Simulation summary

FeB (Cmcm), +2.4% biaxial strain in the (001) plane / r2SCAN / longest distance from Fe to its first shell of neighbours 2.245 Å / strain normal to the (001) plane -1.369 %